Simulation summary

formula; space group; case; functional; remark; result
Ru3WNb2Ti2; No. 123; -; r²SCAN+rVV10; -; N(E) within ~0.4 eV of E_F 0.784 states/eV per atom
TiZrSi; No. 189; -; SevenNet-l3i5 (machine-learned potential); -; lowest optical phonon frequency at Γ (imaginary shown as negative) 123.1 1/cm
MgSb2O6; P-31m; -; HSE06; -; "stiffness matrix element C33 149.4 GPa; stiffness matrix element C44 53.02 GPa; isotropic Poisson ratio (VRH) 0.273; longitudinal acoustic velocity (polycrystalline average) 6.197 km s⁻¹; transverse sound velocity v_t of the polycrystalline aggregate 3.464 km s⁻¹; Debye temperature (elastic) 505.8 K"
InIr7; No. 225; -; PBEsol; -; bulk modulus K 337 GPa
MnC18N5H16O4; No. 2; -; r²SCAN+rVV10; without LO-TO splitting; highest optical phonon frequency at Γ 3201 1/cm
Na2SiSe3; Cmc21; -0.5% biaxial strain in the (001) plane; PET-OMat-S+D3(BJ) (machine-learned potential); -; average volume per atom 26.8 Å^3/atom
TiTa3C2Si2; No. 156; -; rev-vdW-DF2; -; N(E) within ~0.2 eV of E_F 0.414 states/eV per atom
Ir3Ca2As4; No. 99; +0.75% uniaxial strain along [001]; PBEsol; -; average volume per atom 18.7 Å^3/atom